DFT-HSE06 gives near-interface Sn_Ga plus H in an a-Al$_2$O$_3$/a-InGa$_3$Zn$_2$O$_8$ stack (0.7 Å into the amorphous InGa3Zn2O8 from interface 1) (remark: one site in one model; an unsure charge correction; not checked against measurements) a binding energy relative to interstitial H 5.5 Å into amorphous InGa$_3$Zn$_2$O$_8$, bound positive, Fermi level at the amorphous InGa$_3$Zn$_2$O$_8$ valence band edge of 0.17 eV and an E$_b$(H) referenced to H interstitial 5.5 Å inside a-InGa$_3$Zn$_2$O$_8$, bound > 0, E$_F$ = midgap of a-InGa$_3$Zn$_2$O$_8$ of 0.17 eV.